{"formula": "hydroxyl-terminated hexagonal La2O3(0001) with a surface OH density of 10.0 nm⁻²", "case": "B atom (in B2H6; bonded to 3 H, and to O of the surface) of reacted B2H6 (rearranged), adsorbate coverage of 0.83 per nm²", "xc": "r2SCAN+rVV10", "remark": "one of several forms of this termination; the surface is metastable, as it has a lower form; other products may be lower", "shortest bond length B-H [Å]": 1.23, "longest bond length B-H [Å]": 1.41, "bond length B-O (to the surface) [Å]": 1.40, "height above the adsorbate-free surface's top heavy atom [Å]": 0.6}